DFT results

r2SCAN gives yttrium indium nitride (Y2InN) (P63/mmc) an E_form of -1.20 eV atom⁻¹.

RPA, on RPBE's structures predicts that the (1 1 1) L12 Pd3Fe surface has a RPA adsorption energy of H of -0.50 eV.